DFT results

EuSe2 (I4/mcm), geometry from r2SCAN plus rVV10 nonlocal correlation | HISS | calculated Eg: 0.99 eV
calcite-type GaBO3, using the r²SCAN-relaxed structure | G₀W₀@HSE06 | calculated Eg: 7.76 eV
ErCl3 (C2/m) | r2SCANh (remark: 4f levels left out) | calculated Eg: 6.27 eV
Hg2SO4 (P2/c) | r2SCAN+D4 | calculated Eg: 2.45 eV